First-principles data

Nb self-diffusion along the Σ3 (112)[1-10] symmetric tilt grain boundary in bcc Nb was studied in RPBE (remark: the same calculation in r2SCAN missed its lab check), where its vacancy formation energy E_v^f (Nb) equals 2.34 eV and its self-interstitial formation energy E_f^SIA of Nb equals 3.05 eV.